Computed values

ordered GeSe0.25S0.75 (P-1), B at the S position (BS), ordered alloy, Wyckoff position 2i, coordinated by 3 Ge at an average distance of 2.43 Å / DD-RSH-CAM (remark: this charge state isn't settled) / distance from the B atom to its nearest neighbour, S (charge +5): 1.89 Å / displacement of the B atom from the lattice site (charge +5): 3.28 Å / distance from the B atom to its nearest neighbour, S (charge +3): 1.79 Å / displacement of the B atom from the lattice site (charge +3): 2.53 Å / distance from the B atom to its nearest neighbour, S (charge +1): 1.93 Å / displacement of the B atom from the lattice site (charge +1): 1.14 Å